Computed values

Task: estimate the HISS result for a Fe substitutional on Cu (Fe_Cu) in stannite Cu₂ZnGeS₄ (1 in 10).
Answer: theoretical ε(lowest unoccupied) − ε(highest occupied) 1.579 eV, net μ_spin per cell 3 μB and max. atomic spin moment m_s 2.719 μB